Calculations on SnTe₃O₈ (Ia-3) with r2SCAN yield a density-of-states mass of the electrons of 0.87 mₑ, a density-of-states mass of the holes of 19.54 mₑ, an electrons' least distance to the next band, among the states near their edge of 0.26 eV, an electron mass in the lightest direction of 0.91 mₑ, an electron mass in the heaviest direction of 0.91 mₑ and a distance from the electrons' edge to the other spin's of 0.00 eV.
Calculations on YCrS₃ (Pnma) with r2SCAN yield a density-of-states mass of the electrons of 0.56 mₑ, a density-of-states mass of the holes of 0.68 mₑ, an electrons' least distance to the next band, among the states near their edge of 0.37 eV, an electron mass in the lightest direction of 0.36 mₑ, an electron mass in the heaviest direction of 0.87 mₑ and a distance from the electrons' edge to the other spin's of 0.00 eV.
With a calculation of effective masses (r2SCAN on HSE06's structure, without spin-orbit coupling), we obtain for HfAs2O7 (P63/m) a density-of-states mass of the electrons of 1.39 mₑ, a density-of-states mass of the holes of 12.25 mₑ, a mean hole mass of 6.82 mₑ, an electrons' least distance to the next band, among the states near their edge of 0.63 eV, an electron mass in the lightest direction of 0.49 mₑ and an electron mass in the heaviest direction of 0.76 mₑ.
Calculations on Na4PoO5 (P-1) with r2SCAN yield a density-of-states mass of the electrons of 0.52 mₑ, a density-of-states mass of the holes of 18.46 mₑ, an electrons' least distance to the next band, among the states near their edge of 1.18 eV, an electron mass in the lightest direction of 0.49 mₑ, an electron mass in the heaviest direction of 0.63 mₑ and a distance from the electrons' edge to the other spin's of 0.00 eV.
Calculations on GeSi₂As₃ (Cmc2₁) with r2SCAN+rVV10, without spin-orbit coupling, at 300 K yield a density-of-states mass of the electrons of 1.15 mₑ and a density-of-states mass of the holes of 0.38 mₑ.
With r2SCAN, we obtain for sinoite (disilicon dinitride oxide) a density-of-states mass of the electrons of 0.46 mₑ, a density-of-states mass of the holes of 2.93 mₑ, an electrons' least distance to the next band, among the states near their edge of 1.33 eV, an electron mass in the lightest direction of 0.44 mₑ, an electron mass in the heaviest direction of 0.50 mₑ and a distance from the electrons' edge to the other spin's of 0.00 eV.
With a calculation of effective masses (r2SCAN on HSE06's structure, without spin-orbit coupling), we obtain for HfTa₂TeO₁₀ (I-4m2) a density-of-states mass of the electrons of 1.11 mₑ, a density-of-states mass of the holes of 1.98 mₑ, a mean hole mass of 1.29 mₑ, an electrons' least distance to the next band, among the states near their edge of 1.89 eV, an electron mass in the lightest direction of 0.49 mₑ and an electron mass in the heaviest direction of 30.46 mₑ.
With a calculation of effective masses (r2SCAN on HSE06's structure, without spin-orbit coupling), we obtain for NaBi₄Mg₂O₄F₉ (C2/c) a density-of-states mass of the electrons of 0.86 mₑ, a density-of-states mass of the holes of 5.93 mₑ, a mean hole mass of 8.46 mₑ, an electrons' least distance to the next band, among the states near their edge of 0.25 eV, an electron mass in the lightest direction of 0.45 mₑ and an electron mass in the heaviest direction of 21.34 mₑ.
Calculations on Ge₂SeS (P2₁/m) with r2SCAN+D4, without spin-orbit coupling, at 300 K yield a density-of-states mass of the electrons of 2.16 mₑ and a density-of-states mass of the holes of 1.19 mₑ.
Calculations on Ag2ZnSiO4 (I-4) with r2SCAN yield a density-of-states mass of the electrons of 0.33 mₑ, a density-of-states mass of the holes of 9.33 mₑ, an electrons' least distance to the next band, among the states near their edge of 4.99 eV, an electron mass in the lightest direction of 0.33 mₑ, an electron mass in the heaviest direction of 0.36 mₑ and a distance from the electrons' edge to the other spin's of 0.00 eV.
Calculations on K₂HfSi₃O₉·H₂O (P2₁2₁2₁) with r2SCAN yield a density-of-states mass of the electrons of 0.52 mₑ, a density-of-states mass of the holes of 9.48 mₑ, an electrons' least distance to the next band, among the states near their edge of 0.66 eV, an electron mass in the lightest direction of 0.50 mₑ, an electron mass in the heaviest direction of 0.54 mₑ and a distance from the electrons' edge to the other spin's of 0.00 eV.
Calculations on Sn2Ge2SeS3 (Pm) with r2SCAN yield a density-of-states mass of the electrons of 0.82 mₑ, a density-of-states mass of the holes of 0.85 mₑ, an electrons' least distance to the next band, among the states near their edge of 0.01 eV, an electron mass in the lightest direction of 0.19 mₑ, an electron mass in the heaviest direction of 0.50 mₑ and a distance from the electrons' edge to the other spin's of 0.00 eV.
When SiO2 (amorphous) is measured, the electron mass is 0.5 m_e (film, tunnelling effective mass, thermally grown thin oxide, Fowler-Nordheim tunnelling). With r2SCAN, we obtain for silica (P2₁2₁2₁) a density-of-states mass of the electrons of 0.56 mₑ, a density-of-states mass of the holes of 7.91 mₑ, an electrons' least distance to the next band, among the states near their edge of 0.00 eV, an electron mass in the lightest direction of 0.54 mₑ, an electron mass in the heaviest direction of 0.56 mₑ and a distance from the electrons' edge to the other spin's of 0.00 eV.
With r2SCAN, we obtain for MgZn₄O₅ (I4/m) a density-of-states mass of the electrons of 0.25 mₑ, a density-of-states mass of the holes of 6.64 mₑ, an electron mass in the lightest direction of 0.25 mₑ, an electron mass in the heaviest direction of 0.26 mₑ, a distance from the electrons' edge to the other spin's of 0.00 eV and a holes' least distance to the next band, among the states near their edge of 0.00 eV.
Calculations on Tl2NiGeO6 (P21/c) with r2SCAN+U yield a density-of-states mass of the electrons of 0.19 mₑ, a density-of-states mass of the holes of 3.70 mₑ, an electrons' least distance to the next band, among the states near their edge of 2.31 eV, an electron mass in the lightest direction of 0.20 mₑ, an electron mass in the heaviest direction of 0.20 mₑ and a distance from the electrons' edge to the other spin's of 0.00 eV.
Calculations on ScRhO₃ (R3c) with r2SCAN+rVV10, without spin-orbit coupling, at 300 K yield a density-of-states mass of the electrons of 10.10 mₑ and a density-of-states mass of the holes of 15.39 mₑ.
Calculations on AgInAlOF₅ (Imma) with r2SCAN+rVV10 yield a density-of-states mass of the electrons of 0.54 mₑ, a density-of-states mass of the holes of 3.82 mₑ, an electrons' least distance to the next band, among the states near their edge of 3.21 eV, an electron mass in the lightest direction of 0.52 mₑ, an electron mass in the heaviest direction of 0.58 mₑ and a distance from the electrons' edge to the other spin's of 0.00 eV.
Calculations on Sb₂SeS₂ (Pnma) with r2SCAN+rVV10, without spin-orbit coupling, at 300 K yield a density-of-states mass of the electrons of 1.65 mₑ and a density-of-states mass of the holes of 1.09 mₑ.
With r2SCAN, we obtain for Ra₂PbTiO₆ (Amm2) a density-of-states mass of the electrons of 0.52 mₑ, a density-of-states mass of the holes of 5.89 mₑ, an electrons' least distance to the next band, among the states near their edge of 2.90 eV, an electron mass in the lightest direction of 0.51 mₑ, an electron mass in the heaviest direction of 0.53 mₑ and a distance from the electrons' edge to the other spin's of 0.00 eV.
With r2SCAN, we obtain for Ca₃Ga₂Si₃O₁₂ garnet a density-of-states mass of the electrons of 0.44 mₑ, a density-of-states mass of the holes of 10.41 mₑ, an electrons' least distance to the next band, among the states near their edge of 0.91 eV, an electron mass in the lightest direction of 0.45 mₑ, an electron mass in the heaviest direction of 0.45 mₑ and a distance from the electrons' edge to the other spin's of 0.00 eV.
Calculations on Ba2PbTiO6 (Pmc21) with r2SCAN yield a density-of-states mass of the electrons of 0.53 mₑ, a density-of-states mass of the holes of 6.59 mₑ, an electrons' least distance to the next band, among the states near their edge of 2.25 eV, an electron mass in the lightest direction of 0.46 mₑ, an electron mass in the heaviest direction of 0.58 mₑ and a distance from the electrons' edge to the other spin's of 0.00 eV.